Computed values

Crystal & Space group & Method & Highest polar longitudinal frequency [cm-1] \\
\hline
CdSO4·H2O & P21/c & r2SCAN & 3343 \\
Zn2GeSiN4 & I-4 & r2SCAN & 936 \\
RhSnS & P21/c & r2SCAN & 364 \\
Mg2P2Se6 & C2/m & r²SCAN and r²SCAN+rVV10 & 459 \\
CrSbS4 & C2/m & r²SCAN+rVV10 and PBEsol+U & 381 \\
chalcostibite-type copper antimony diselenide & - & r²SCAN and r²SCAN+rVV10 & 225 \\
Bi$_{2}$Sn$_{3}$Te$_{6}$ & No. 166 & r²SCAN and r²SCAN+rVV10 & 141 \\
ordered In$_{0.5}$Al$_{0.5}$PS$_{4}$ & No. 16 & r²SCAN and r²SCAN+rVV10 & 599 \\
Mg$_{2}$SbO$_{2}$(AsO$_{4}$) & No. 63 & r2SCAN & 989 \\
CuScS2 & P2/m & r2SCAN & 380 \\
Sr$_{2}$Al$_{6}$O$_{11}$ & No. 58 & r2SCAN & 965 \\
barium nickel vanadate & No. 148 & PBEsol+U & 945 \\
N$_{2}$TeSe$_{2}$ & No. 12 & r²SCAN and r²SCAN+rVV10 & 229 \\
Ba$_{3}$ScIrO$_{6}$ & No. 167 & r2SCAN & 596 \\
FeSc$_{2}$TiO$_{6}$ & No. 1 & r²SCAN+U and HSE06 & 768 \\
Mg$_{3}$VO$_{4}$ & No. 65 & PBEsol+U & 679 \\
CaAl2Si2-type BaCd$_{2}$As$_{2}$ & - & r²SCAN and r²SCAN+rVV10 & 194 \\
AgBiP$_{2}$Se$_{6}$ & No. 148 & r²SCAN and r²SCAN+rVV10 & 454 \\
V$_{4}$OF$_{11}$ & No. 1 & r²SCAN+U and HSE06 & 849 \\
Cs2Cu3HfF12 & R-3m & r²SCAN and HSE06 & 595 \\
BaSn$_{3}$S$_{4}$ & No. 6 & r²SCAN and r²SCAN+rVV10 & 326 \\
scheelite-type silver perrhenate & - & r2SCAN & 935 \\
Zr2Pd2GaBi & I-42d & r2SCAN & 225 \\
Ag$_{2}$NiGeS$_{4}$ & No. 1 & r²SCAN and PBEsol+U & 386 \\